Computed values

Calculations on a Ta substitutional on Zn in ZnMgSe$_{2}$ [P-4m2] (ordered alloy) with DD-RSH-CAM yield a d$_{NN}$(Ta–Se) at q = 0 of 2.51 Å, an off-centre displacement of the Ta atom at charge 0 of 0.40 Å, a d$_{NN}$(Ta–Se) at q = -1 of 2.57 Å and an off-centre displacement of the Ta atom at charge -1 of 0.42 Å.